When the etch step *Al + *OH + HF(g) + NH3(g) → *Al-F + H2O(g) + NH3(g) (HF turning OH into H2O, with NH3 as the proton's relay) on alpha-Al2O3(1-102) bearing 4.1 terminal OH/nm² and 4.1 bridging OH/nm² (periodic slab with a lateral area of 1.22 nm²) is calculated with r²SCAN+rVV10 (remark: not checked against measurements; a better way to the gas may need less), the energy required to desorb both gaseous products is 2.76 eV.
We ran rev-vdW-DF2//r²SCAN+rVV10 on the etch step *Al + *OH + HCl(g) + H2O(g) → *Al-Cl + H2O(g) + H2O(g) (HCl turning OH into H2O, with H2O as the proton's relay) on AlN(0001) surface with three quarters of its outermost Al atoms capped by OH and the remainder by H2O (periodic slab with a lateral area of 1.00 nm²) (remark: not checked against measurements; a better way to the gas may need less; other bonds change too; the polar slab has an unscreened field; the product has a lower form; the product is barely a minimum; the surface is metastable, as it has a lower form) and found that its energy required to desorb both gaseous products is 2.62 eV.
When the etch step *Ta + *OH + HF(g) + NH3(g) → *Ta-F + H2O(g) + NH3(g) (HF turning OH into H2O, with NH3 as the proton's relay) on noncrystalline Ta2O5 surface with 4.7 OH per 100 Å² (at a site with one Ta that starts bonded to O at 1.88, O at 1.89, O at 1.90, O at 1.91 and O at 2.05 Å, 1.27 nm² cell) is calculated with r²SCAN+rVV10 (remark: not checked against measurements; a better way to the gas may need less; one patch of a glass that a learned potential made; the surface is metastable, as it has a lower form), the energy required to desorb both gaseous products is 1.64 eV.